{"formula": "Ir-Pd-Pt compound Ir4PdPt3", "sg": "I4/mmm", "xc": "PET-OMat-S (machine-learned potential)", "elastic stiffness c44 [GPa]": 159.7, "Poisson's ratio (Voigt–Reuss–Hill average)": 0.310, "polycrystalline longitudinal elastic wave velocity v_l [km s⁻¹]": 4.615, "polycrystalline transverse sound velocity [km s⁻¹]": 2.421, "θ_D from the mean sound velocity [K]": 327.1}